Simulation summary

Task: estimate the rev-vdW-DF2 result for SiH₂N(CH₃)₂* on ScSi(010) (Sc/Si termination, cell with c < a < b) (remark: the program warned about an electronic state).
Answer: shortest bond from adsorbate N to surface Sc 2.30 Å, shortest bond from adsorbate Si to surface Sc 2.81 Å, C-N bond length within the adsorbate 1.48 Å, N-Si bond length within the adsorbate 1.89 Å and Si-H bond length within the adsorbate 1.52 Å